InGa2N3 (space group I-4m2), neutral Ga vacancy, under +2% of biaxial strain in the (001) plane (on the ordered crystal's own axes), 30-atom cell by PBEsol -> total spin moment m_s of the cell 3 Bohr magnetons, highest spin moment of any atom 0.446 Bohr magnetons